Computed values

Within r2SCAN+rVV10, a top Ga atom (originally bonded to 3 F and 2 O) carrying 1 OiPr (the surface has 1 F fewer) on surface-fluorinated β-Ga<sub>2</sub>O<sub>3</sub>(010), 11.6 F nm⁻² (1.37 nm² cell) (remark: the surface is metastable, as it has a lower form) is found to have a Bader charge on Ga of 2.06 e, a total Bader charge of the ligands of -0.53 e, a Ga atom outward displacement of 0.04 angstrom, a shortest surface bond of the Ga atom of 1.86 angstrom and a number of remaining Ga–surface bonds of 4.